Simulation summary

DFT (r2SCAN) gives a neutral Mg vacancy (site 2 of 2) in Mg3Ag12Al [P4/mmm] (32-atom cell) a mean radial shift ⟨Δr⟩ of the defect's first neighbours (negative if inward) of -0.048 angstrom and a maximum host-atom displacement of 0.098 angstrom.